{"formula": "dizirconium silicide (Zr2Si)", "sg": "I4/mcm", "case": "V(Zr)", "xc": "RPBE + dilute-defect thermodynamics", "remark": "not checked against measurements; it's magnetic in only some functionals", "effective formation energy at low temperature (stoichiometric crystal) [eV]": 3.52}
{"formula": "Hf3Te2", "sg": "I4/mmm", "case": "relaxed using the r2SCAN functional", "xc": "r2SCAN with spin–orbit coupling + Boltzmann transport with a constant relaxation time", "remark": "the same calculation in r2SCAN missed its lab check on Hall coefficients for a constant mean free path; without dispersion, so weakly bound layers or chains may lie too far apart; so anisotropic that a polycrystal's value can lie far from the mean", "ordinary weak-field Hall coefficient at 295 K (negative if electron-like) (field along a) [×10⁻¹⁰ m³/C]": 6.07, "ordinary weak-field Hall coefficient at 295 K (negative if electron-like) (field along c) [×10⁻¹⁰ m³/C]": -3.91, "ordinary weak-field Hall coefficient at 295 K (negative if electron-like) (averaged over directions) [×10⁻¹⁰ m³/C]": 2.74}
{"formula": "indium gallium oxide (amorphous, 3 In per 1 Ga)", "case": "O atom (neighbours Ga at 1.85 Å (which has 4 O), In at 2.19 Å (5 O), In at 2.21 Å (6 O), In at 2.34 Å (5 O)), quenched structure 3, no defects, broadening of 1 eV, energy axis shifted so the ZnO peak matches experiment", "xc": "r2SCAN with a full core hole", "remark": "such values missed their lab check; a learned potential made the glass", "onset of the O K-edge absorption (where the cross-section reaches 0.25 Mb) [eV]": 532.13, "centroid of the O K-edge absorption (over 528 to 548 eV) [eV]": 538.35, "peak energy of the O K-edge absorption (1st of 3 peaks) [eV]": 533.9, "peak energy of the O K-edge absorption (2nd of 3 peaks) [eV]": 537.0, "peak energy of the O K-edge absorption (3rd of 3 peaks) [eV]": 538.6}
{"formula": "Zr3O", "sg": "R-3c", "case": "relaxed using the r2SCAN functional", "xc": "PBEsol + Boltzmann transport with a constant mean free path", "remark": "the same calculation in r2SCAN missed its lab check; so anisotropic that a polycrystal's value can lie far from the mean", "apparent carrier density from the size of the mean Hall coefficient at 295 K [×10²² cm⁻³]": 0.851, "Hall mobility at 295 K per nm of mean free path [cm²/(V s)]": 2.26}
{"formula": "reaction Ir(acac)(CO)2(g) + 9/4 N2H4(g) → Ir(s) + 4 CO(g) + 2 H2(g) + 9/4 N2(g) + 3 CH4(g)", "case": "acac: acetylacetonate", "xc": "ωB97M(2) with measured sublimation enthalpies", "remark": "the same calculation in ωB97M-V missed its lab check", "reaction enthalpy at 298 K [eV]": -1.58}
{"formula": "YRh3B2", "sg": "P6/mmm", "case": "r2SCAN structure", "xc": "r2SCAN + Boltzmann transport with a constant mean free path", "remark": "this method missed its lab check; the bands' parts of the mean Hall coefficient nearly cancel, so unequal scattering could change even its sign; so anisotropic that a polycrystal's value can lie far from the mean", "apparent carrier density from the size of the mean Hall coefficient at 295 K [×10²² cm⁻³]": 6.56, "Hall mobility at 295 K per nm of mean free path [cm²/(V s)]": 0.763}
{"formula": "silicon (100) surface in the 2×1 reconstruction with one bromine atom at each end of every dimer", "case": "etch step (*Si)2(*SiBr)SiBr + HF(g) → (*Si)2(*SiBr)SiF + HBr(g) (HF replacing Br), in-plane cell area of 1.18 nm²", "xc": "HSE06-D3(BJ)//r2SCAN+rVV10", "remark": "its k-points omit Γ, so the gap may be too wide", "lowest unoccupied level of the slab (after the step, with any gaseous product gone, relative to vacuum) [eV]": -4.41}
{"formula": "single Bi impurity in carbon-doped silicon oxide (SiCOH) with 25% CH2 bridging", "case": "total cell charge +3, mean over cells of the lowest-energy site", "xc": "DFT (r2SCAN)", "remark": "the glass is a bond-switching model", "Bader charge of Bi [e]": 1.96, "net spin moment [μB]": 0}